{"formula": "GaAl3P4", "sg": "Pmm2", "case": "-1.5% biaxial strain in the (100) plane", "xc": "SevenNet-0+D3(BJ) (machine-learned potential)", "E(ε) − E(0) [meV per atom]": 3.929, "average in-plane stress (σxx + σyy)/2 (tensile > 0) [GPa]": -2.122}
{"formula": "ordered Sn0.2Si0.8", "sg": "No. 119", "case": "biaxially strained by +2% in the (001) plane, cell otherwise fixed", "xc": "PET-MAD-S 1.6 (machine-learned potential)", "E(ε) − E(0) [meV per atom]": 9.281, "average in-plane stress (σxx + σyy)/2 (tensile > 0) [GPa]": 3.147}
{"formula": "La2Pt4InSi3", "sg": "No. 115", "case": "biaxially strained by -1% in the (001) plane", "xc": "DFT (r2SCAN)", "E(ε) − E(0) [meV per atom]": 1.915, "average in-plane stress (σxx + σyy)/2 (tensile > 0) [GPa]": -1.616}
{"formula": "ordered Ba0.5Sr0.5TiO3", "sg": "No. 99", "case": "biaxially strained by -0.8% in the (001) plane", "xc": "DFT (r2SCAN)", "E(ε) − E(0) [meV per atom]": 1.733, "average in-plane stress (σxx + σyy)/2 (tensile > 0) [GPa]": -2.648}
{"formula": "Ti2SnPtS8", "sg": "No. 10", "case": "biaxially strained by +0.5% in the (001) plane", "xc": "r²SCAN+D3(BJ)", "E(ε) − E(0) [meV per atom]": 0.463, "average in-plane stress (σxx + σyy)/2 (tensile > 0) [GPa]": 0.798}
{"formula": "In2Ga2BAs5", "sg": "No. 160", "case": "biaxially strained by -3% in the (0001) plane", "xc": "MACE-MPA-0 (machine-learned potential)", "E(ε) − E(0) [meV per atom]": 17.39, "average in-plane stress (σxx + σyy)/2 (tensile > 0) [GPa]": -3.918}
{"formula": "ordered Ga0.2In0.6Al0.2N", "sg": "No. 160", "case": "-2.25% axial strain in the [11-20] direction", "xc": "DFT (r2SCAN)", "E(ε) − E(0) [meV per atom]": 4.270, "uniaxial tensile stress (negative in compression) [GPa]": -4.504}
{"formula": "zinc indium selenide", "sg": "No. 160", "case": "biaxially strained by +3% in the (0001) plane, cell otherwise fixed", "xc": "rev-vdW-DF2", "E(ε) − E(0) [meV per atom]": 15.22, "average in-plane stress (σxx + σyy)/2 (tensile > 0) [GPa]": 2.931}
{"formula": "RuPdNi2B2", "sg": "No. 42", "case": "biaxially strained by -0.8% in the (010) plane", "xc": "SevenNet-0 (machine-learned potential)", "E(ε) − E(0) [meV per atom]": 1.059, "average in-plane stress (σxx + σyy)/2 (tensile > 0) [GPa]": -2.026}
{"formula": "copper(II) oxide", "sg": "No. 160", "case": "biaxially strained by +2.4% in the (0001) plane, cell otherwise fixed", "xc": "SevenNet-0 (machine-learned potential)", "E(ε) − E(0) [meV per atom]": 10.73, "average in-plane stress (σxx + σyy)/2 (tensile > 0) [GPa]": 5.938}
{"formula": "PtNi7", "sg": "No. 65", "case": "biaxially strained by +2.4% in the (001) plane, cell otherwise fixed", "xc": "DFT-PBEsol", "remark": "doubtful", "E(ε) − E(0) [meV per atom]": 18.48}
{"formula": "HfN", "sg": "P-62m", "case": "+3% biaxial strain in the (0001) plane, other dimensions held", "xc": "DFT (r2SCAN)", "E(ε) − E(0) [meV per atom]": 38.07, "average in-plane stress (σxx + σyy)/2 (tensile > 0) [GPa]": 15.28}